When a (0001)-cut slab of Al (about 12 Å thick, with Co for the outermost Al) is calculated with r²SCAN, the net magnetic moment μ is 0.55 μ_B/atom.
We ran PBE on a (0001)-cut slab of Co (about 12 Å thick, with Ir for the outermost Co) and found that its net magnetic moment μ is 1.17 μ_B/atom.